Simulation summary

1. Ca2Pd3 (1 0 1) in P4/mbm, film 10.7 angstroms in thickness: r2SCAN calculated band gap 0.0 eV
2. La2IrAg in R-3m: r2SCAN+SOC (remark: doubtful) density of states within about 0.2 eV of the Fermi level 0.359 states/eV per atom
3. SrPb2C3O9 in C2: HSE06 formation energy -1.7 eV per atom
4. Ir3Si (1 0 1) in I4/mcm, film 10.9 angstroms in thickness: r2SCAN mean distance to the nearest neighbour 2.430 Å, distance between the film's outermost nuclei 9.047 Å, shortest distance between two atoms 2.380 Å